Simulation summary

compound; symmetry; system; theory; remark; result
hexagonal Pt₅Ni(101̄0) surface; P6̄2m, No. 189; t_film = 8.1 Å; DFT-HSE06; doubtful: the cells may be in different spin or electronic states, so their differences needn't come from the stated change; "density of states within about 0.2 eV of the Fermi level 0.448 states/eV per atom; spin polarisation near the Fermi level -62.94 %; largest spin moment on one atom 1.468 μB"
Sr2CaMg3; -; (110) film, about 9 Å thick (on the ordered crystal's own axes), with Y for the outermost Ca; DFT-HSE06; -; density of states within about 0.2 eV of the Fermi level 0.951 states/eV per atom